compound & space group & functional & remark & formation energy referenced to the Cmcm phases of BaIrO$_{2}$ and BaIrS$_{2}$ [meV/atom] \\
\hline
Ba$_{2}$Ir$_{2}$S$_{3}$O & Pm & LAK & doubtful: it includes the strain energy of another functional's geometry & 65.16 \\
BaIrSO & P2$_{1}$/m & HSE06 hybrid DFT & doubtful: it includes the strain energy of another functional's geometry & 62.86 \\
Ba$_{2}$Ir$_{2}$SO$_{3}$ & Pm & DFT (PBEsol) & doubtful: the cell and its end members may not have kept one structure & 71.53 \\